Simulation summary

## HfO₂ in Pca2₁, oxygen interstitial, charge +1, spin 1/2, about C1 symmetry, nucleus: Hf with 8 O at 2.04 to 2.30 Å, 2.19 Å from the atom with the most spin
HSE06 results
remark: this charge is never the stable one; the electron may be partly the host's own; the isotropic part lacks core polarization
¹⁷⁷Hf A-tensor eigenvalue of smallest magnitude: -8.24 MHz
principal component of A(¹⁷⁷Hf) with the second-largest magnitude: -8.81 MHz
hafnium-177 hyperfine interaction tensor eigenvalue farthest from zero: -9.44 MHz